Simulation summary

With MACE-MPA-0 (machine-learned potential), we obtain for the strontium scandium iron germanide SrScFe4Ge4 (C2/m, #12) a K_0 of 76 GPa.

With SevenNet-l3i5 (machine-learned potential), we obtain for Co4PtAl5 (P4/mmm) (-1.6% biaxial strain in the (001) plane) an atomic volume of 12 Å³ per atom.

With PBEsol+D3(BJ), we obtain for C17H22B10 (P-1, #2) (1 GPa) an average electron effective mass of 4.17 mₑ.

Calculations on KRbSe2O8F2 (P1) (-3% biaxial strain in the (010) plane, other dimensions held) with GGA-PBEsol yield a calculated minimum direct band gap of 3.001 eV.

Calculations on Ga5P3As2 (C2, #5) with PET-MAD-S 1.6 (machine-learned potential) yield a ΔE_f of -0.5 eV/atom.

Calculations on the barium silver copper germanide Ba2Ag4CuGe3 (P-4m2, #115) with LDA (remark: doubtful: it includes the strain energy of another functional's geometry) yield a ΔE_f of -0.3 eV/atom.

Calculations on Pt2Pd8MgInGe2 (I4/mmm, #139) with BLYP yield a density of states N(E) averaged over approximately E_F ± 0.4 eV of 0.556 states/eV per atom.

With LDA, we obtain for the iron aluminum germanide Fe6AlGe2 (P-62m, #189) (remark: doubtful: it includes the strain energy of another functional's geometry) a ΔE_f of -0.1 eV/atom.

Calculations on ZrSiS4 (I41/amd, #141) with GGA-PBEsol yield an atomic volume of 21 Å³ per atom.

Calculations on C7H3F2Bi (P21/m, #11) with rVV10 yield a ΔE_f of -0.1 eV/atom.

Calculations on GaAl4PAs4 (R3m) with MACE-MPA-0 (machine-learned potential) (remark: without LO-TO splitting) yield a highest optical phonon frequency at Γ of 406 cm^-1.

With r²SCAN, we obtain for the cobalt aluminum germanide CoAlGe (Imma, #74) a ΔE_f of -0.2 eV/atom.